Calculated properties

γ-ZrH was studied in rev-vdW-DF2, where its shortest H-H distance equals 2.500 Å, its shortest H-Zr distance equals 2.038 Å and its shortest Zr-Zr distance equals 3.219 Å.